First-principles data

Crystal, System, Method, Mean bond length from Zr to the ligand's carboxyl O [Å], Mean bond length from Zr to the ligand's ring N [Å], Mean bond length from Zr to hydroxide [Å], Mean bond length from Zr to water [Å], Number of hydrogen bonds donated to the outer waters, Number of hydrogen bonds accepted from the outer waters
[Zr(C6H4NO2)(OH)(H2O)5]²⁺(aq), "dodecahedral, singlet, ligand bound by 1 carboxyl O and 1 ring N; ligand, in any protonation state: picolinate", B3LYP-D4/C-PCM with 12 explicit outer waters, 2.162, 2.425, 2.004, 2.283, 9, 4